DFT results

According to r2SCAN + Landauer transport, the asymmetric 54.0° grain boundary (-2 -11 8)/(-4 -1 2) (Σ63) in fcc Cu (remark: this method missed its lab check) has a specific resistance of 0.189 fΩ m², a mean electron reflection probability (incident from the (-2 -11 8) grain) of 18.3 %, a mean electron reflection probability (incident from the (-4 -1 2) grain) of 17.4 % and a Landauer conductance per area of 0.9470 ×10¹⁵ S/m².
At the r2SCAN + one-dimensional multiphonon theory with HSE06 coupling level, gallium incorporated on the aluminum sublattice (Ga_Al) in α-aluminum oxide (space group R-3c) (N↑ − N↓ equivalent to 1 μB at q = -1 and 0 μB at q = -2) (remark: one charge is never the lowest (negative U); such values missed their lab check badly, and real capture can be far faster) shows a direct multiphonon capture cross-section at 300 K (electron capture at charge -1) of 2.9e-17 cm².
At the r2SCAN level, H trapped at a vacancy of Ni in dinickel silicide (Ni2Si) (space group Pnma) (lowest-energy Ni site, H coordinated by 2 Ni and 1 Si) shows a vibrational energy ħω of H in the fixed host (lowest of three modes) of 44 meV, a vibrational energy ħω of H in the fixed host (middle of three modes) of 151 meV and a vibrational energy ħω of H in the fixed host (highest of three modes) of 158 meV.
According to dielectric-dependent range-separated hybrid r2SCAN, Ag_Mo defect in a free-standing 2H-MoS2 monolayer has a most stable charge with Fermi level in mid gap of 0.00 e, a highest stable charge of 1 e and a lowest stable charge of -1 e.